formula	space group	system	theory	remark	result
pair of neutral Cr and Pt atoms in vacuum	-	zero of energy at infinitely separated atoms, lowest electronic state obtained	scalar-relativistic LDA	not checked against measurements	interaction energy (0.7 Å apart) 711.1 eV; interaction energy (0.8 Å apart) 403.7 eV; interaction energy (0.9 Å apart) 236.3 eV
CH(ads) on CoSi2(111) with Si termination and a precoverage of 13.5 Si/nm²	-	slab area 1.12 × 10⁻¹⁴ cm² per cell	rev-vdW-DF2	-	net Bader charge on the adsorbate -1.86 e; work function change on adsorption -0.06 eV; highest harmonic wavenumber of the adsorbate 2947 cm-1
surface reaction CH3C(O)O_ads → CH3CO_ads + O_ads on single-crystal Cu(111)	-	-	harmonic transition-state theory on RPBE//rev-vdW-DF2	-	log10 of the forward rate constant in s⁻¹ (200 °C) -10.2; log10 of the forward rate constant in s⁻¹ (300 °C) -6.3; log10 of the forward rate constant in s⁻¹ (400 °C) -3.6; log10 of the backward rate constant in s⁻¹ (300 °C, per site at unit coverages) 9.6
porous OSG (SiCOH) with CH3/Si = 2/3 (Si27C18O45H54 cell)	-	reaction Si-CH3 + NH3 → Si-NH2 + CH4 of one molecule with one Si-CH3 bond, at a typical Si–C linkage of 1.84 Å, target Si bonded to 3 O and 1 C, leaving C to 3 H and 1 Si, with Si–C–X angles of 111°, 111° and 112°	r2SCAN+rVV10	not checked against measurements; the glass is a bond-switching model	energy of the molecule beside the bond before it reacts (relative to the free gas and the empty glass) -0.28 eV
yttrium-doped wurtzite Al0.83Sc0.17N (16.7% of cation sites)	-	unstressed, one Al32Sc8Y8N48 SQS, +P to −P along the lowest unconstrained path located, 48 f.u. switched	DFT-LDA	not checked against measurements	switching barrier 49.1 meV per formula unit
CuAl(201)	C2/m	outer planes as cut: Cu2/Cu/AlCu/Al at depths of 0.0/0.1/0.7/0.8 Å, axes: 12.1 × 4.1 × 6.9 Å	RPBE//rev-vdW-DF2	not checked against measurements	surface energy (at mid-range chemical potentials) 1.57 J/m²
sapphire (aluminium oxide)	-	Ge_{Al}–H_{i} center, charge -1, spin 1/2, about C3 symmetry, nucleus: Al with 6 O at 1.90 to 1.93 Å, 2.99 Å from the atom with the most spin	HSE06 hybrid DFT	the isotropic part lacks core polarization	isotropic ²⁷Al hyperfine coupling a -3.88 MHz; axial ²⁷Al hyperfine coupling b (A∥ = a + 2b) 0.73 MHz
methylated a-SiO2 slab modeling SiOCH, bearing 2.8 Si-CH3 groups and 1.4 OH groups per nm²	-	reaction O-H* + Hf(MeCp)2Me(OMe) → O-Hf(MeCp)2Me* + MeOH (Hf(MeCp)2Me(OMe) = methoxo(methyl)bis(methylcyclopentadienyl)hafnium), 1.45 nm² of surface per supercell	r2SCAN+rVV10	not checked against measurements; one patch of a glass that a learned potential made; the slab may have a lower form	reaction energy (from the separated reactants to the adsorbed products) -0.72 eV; reaction energy (from the separated reactants to the separated products) -0.53 eV; reaction energy (from the separated reactants to the separated products, with the surface annealed) -0.81 eV; desorption energy of the gaseous product 0.19 eV
AlH3(N(CH3)3)* on mixed Al/Ir-terminated IrAl(110)	-	-	detailed balance with unit sticking on RPBE//rev-vdW-DF2	the same calculation in rev-vdW-DF2 missed its lab check on binding energies	log10 of the desorption rate constant in s⁻¹ (200 °C) -11.4; log10 of the desorption rate constant in s⁻¹ (300 °C) -6.5; log10 of the desorption rate constant in s⁻¹ (400 °C) -3.1
monoclinic hafnium dioxide	-	V_{O}–V_{O} center, energetically preferred configuration in each charge state	DD-r2SCAN	the supercell may bias an open shell's anisotropy; not checked against measurements	lowest principal value of the elastic dipole (positive if it expands the crystal) (charge -1, Fermi level at the valence band top) -7.6 eV; middle principal value of the elastic dipole (positive if it expands the crystal) (charge -1, Fermi level at the valence band top) -5.1 eV; highest principal value of the elastic dipole (positive if it expands the crystal) (charge -1, Fermi level at the valence band top) 3.5 eV
N at the (11-24)[1-100] symmetric tilt boundary in hexagonal close-packed Ru	-	interstitial solute, 3.1×10¹⁴ atoms/cm²	PBEsol + Landauer transport	the same calculation in r2SCAN missed its lab check on pure metals' clean boundaries; may not be converged	specific resistance added to the clean boundary's -0.142 fΩ m²; specific resistance 0.600 fΩ m²; mean electron reflection probability 51.2 %; Landauer conductance per area 0.8542 ×10¹⁵ S/m²
lone lead atom on a free-standing one-layer 1T-PtS2 membrane with two S vacancies, one in each face and as near each other as possible	-	-	r2SCAN+rVV10	this method missed its lab check; the empty opening is metastable	binding energy (at its deepest site, against the free atom, positive if bound) 4.01 eV; energy relative to the free atom (at the transition state for passing through) -2.00 eV; energy relative to bulk Pb (at its deepest site) -0.91 eV; energy relative to bulk Pb (at the transition state for passing through) 1.10 eV
diamond cubic elemental silicon	-	H_{i}, 1E20 defects/cc, defect charge +1, free-carrier scattering off	PBEsol (partly with r2SCAN force constants) + T-matrix and Boltzmann transport	the same calculation in r2SCAN missed its lab check on dopants that give free carriers; rough, as an atom is too loosely held to be harmonic; rough, as it relaxed to another structure than r2SCAN's; that move may be an artifact of one k-point; rough, as its distortion may be an artifact of one k-point	lattice thermal conductivity at 300 K (with only the defect's force-constant change, as if it had no mass) 94.0 W/(m K)
pair of neutral Sr and Nb atoms in vacuum	-	for the lowest-energy unrestricted determinant found	scalar-relativistic r2SCAN	-	expectation value of S² (2.2 Å apart) 9.05; expectation value of S² (2.4 Å apart) 9.24; expectation value of S² (2.6 Å apart) 9.32
pair of neutral Be and Mn atoms in vacuum	-	lowest electronic state identified	scalar-relativistic r2SCAN	-	energy of the next electron configuration found above the lowest (0.1 Å apart) 0.31 eV; energy of the next electron configuration found above the lowest (0.125 Å apart) 0.37 eV; energy of the next electron configuration found above the lowest (0.15 Å apart) 0.84 eV; energy of the next electron configuration found above the lowest (0.7 Å apart) 0.48 eV; energy of the next electron configuration found above the lowest (0.8 Å apart) 0.01 eV; energy of the next electron configuration found above the lowest (0.9 Å apart) 0.63 eV
tantalum monoarsenide	I41md	free-standing (112) nanofilm (thickness 1.12 nm), 10 atomic layers thick, inequivalent surfaces, Ta termination on top	RPBE on rescaled r2SCAN geometries	this method missed its lab check on elements' work functions	work function (mean of the top and bottom faces) 4.06 eV
pair of neutral K and In atoms in vacuum	-	for the lowest-energy unrestricted determinant found	scalar-relativistic r2SCAN	-	net number of unpaired spins (1.2 Å apart) 2; net number of unpaired spins (1.3 Å apart) 2; net number of unpaired spins (1.4 Å apart) 2; net number of unpaired spins (1.5 Å apart) 2; net number of unpaired spins (1.6 Å apart) 2; net number of unpaired spins (1.8 Å apart) 2
N occupying the oxygen site in a-Ga2O3	-	O site, first coordination shell in the undefected structure: 3 Ga at 1.86, 1.89, 1.96 Å	DD-PBE0	a learned potential made the glass; not checked against measurements, and a related check on crystals missed; a single hole may be bound too weakly; one site in one model	effective correlation energy U 0.37 eV
bare Pnma-NiSi(010) (shortest cell edge along b)	-	surface Si atom (bonded to 4 Ni, and to B of the adsorbate; 0.1 Å above the adsorbate-free surface's top heavy atom) beside reacted BCl3 (split into BCl2 (on Ni and Si) and Cl (on Si)), adsorbed at an areal density of 0.89/nm²	r2SCAN on r2SCAN+rVV10 geometries	the thin slab distorts; the surface is metastable, as it has a lower form; other products may be lower	Bader charge of Si (ground state) 0.56 e; Bader charge of Si (with the core hole, counting its charge) -0.37 e
amorphous phase of In-Ga-Zn-O with 2:2:1 cation stoichiometry	-	98 O atoms, melt-quench model no. 3, without defects	r2SCAN meta-GGA	such values missed their lab check; a learned potential made the glass	mean size of the quadrupole coupling C_Q of ¹⁷O (over all) 3.86 MHz; mean size of the quadrupole coupling C_Q of ¹⁷O (over the 54 bonded to 3 metals) 4.92 MHz; mean size of the quadrupole coupling C_Q of ¹⁷O (over the 41 bonded to 4 metals) 2.57 MHz; mean size of the quadrupole coupling C_Q of ¹⁷O (over the 3 bonded to 5 metals) 2.41 MHz
epsilon-zirconium(II) hydride	I4/mmm	cell and coordinates from the r²SCAN meta-GGA	r2SCAN meta-GGA	-	mean Fermi velocity 5.51 ×10⁵ m/s
diffusion of the Al self-interstitial along the Σ5 (310)[001] symmetric tilt grain boundary in CsCl-type RuAl	-	-	RPBE	not checked against measurements; the defect's lowest form includes an antisite, and might come apart	segregation energy from the same defect in bulk RuAl (negative if bound) -4.04 eV
reaction Ru(chd)(CO)3* → Ru(CO)3* + chd* on Ru/Si-terminated CsCl-type RuSi(110)	-	chd: 1,3-cyclohexadiene	harmonic transition-state theory on rev-vdW-DF2	this method missed its lab check on barriers; the path may rise further; only an estimate, as no saddle converged	log10 of the forward rate constant in s⁻¹ (200 °C) 8.7; log10 of the forward rate constant in s⁻¹ (300 °C) 9.3; log10 of the forward rate constant in s⁻¹ (400 °C) 9.8; log10 of the backward rate constant in s⁻¹ (300 °C, per site at unit coverages) -7.5; log10 of the reaction probability per collision from the gas (300 °C) -2.9
parallel bilayer of boron phosphide on WS2 sliding from AbA Bc to AbA Ca stacking	-	stacking listed bottom to top, anions in uppercase, layers strained to a common in-plane lattice constant	HSE06-D3(BJ) on r2SCAN+rVV10 geometries	not checked against measurements; only one of the two stackings is stable, so it can't switch	change in the electrostatic potential step (vacuum above minus below) -31.9 mV; switchable 2D polarization (half the magnitude of the change in the vertical dipole per area) 0.141 pC/m